DFT results

Compound; Symmetry; System; measured; Theory; Remark; Work function Φ [eV]
CaN₂(100); I4/mmm; 10.6 Å thick; -; PBE+D4; -; 2.54
Ta₂NbP₃(010); Amm2; 9.9 Å thick; -; PBE; doubtful: the cells may differ in a second way, such as a distortion that only some of them made, so their differences needn't come from the stated change; 4.00
RuCo₃Ni₂(112̄0); P3m1; 5.1 Å thick; -; PBEsol; -; 4.60
Ag(0001); R3̄m; 14.6 Å thick; Ag (Fm-3m): work function = 4.7 eV (mean of literature values); r2SCAN; -; 4.38